First-principles data

LiBH3 in P21/c, (010) surface
functional: r2SCAN+rVV10
surface energy: 0.3 J/m2

ordered Mg0.8Zn0.2Se in R3m, #160, (11-20)-oriented surface
functional: r2SCAN+rVV10
surface energy: 0.6 J/m2

Ba2LaFe3O9 in P4/mmm, #123, (100)-oriented surface
functional: r²SCAN
surface energy: 1.2 J/m2

Zr3GeO8 in I-42m, (100) surface
functional: r²SCAN
surface energy: 1.6 J/m2

ZrNiPb in F-43m, #216, (100)-oriented surface, spin polarisation off
functional: r²SCAN
remark: may be polar
surface energy: 1.8 J/m2

MgCdGe2P4 in I-4, #82, (121)-oriented surface
functional: r²SCAN
surface energy: 0.9 J/m2

CaMn3V4O12 in Im-3, (310) surface
functional: r²SCAN
surface energy: 1.4 J/m2

MgGa in I41/a, #88, (100)-oriented surface
functional: r²SCAN
surface energy: 0.6 J/m2